Computed values

Task: estimate the r2SCAN + SOC result for KNb5O13 (space group Pbcm, orthorhombic).
Answer: r2SCAN gap with the coupling 2.98 eV

Q: What does r2SCAN give for Y3RuIn3Sn2 (space group P-62m, hexagonal)?
A: The mean Bader charge (Y) is 1.61 e, the mean Bader charge (Ru) is -1.39 e, the mean Bader charge (In) is -0.13 e and the mean Bader charge (Sn) is -1.52 e.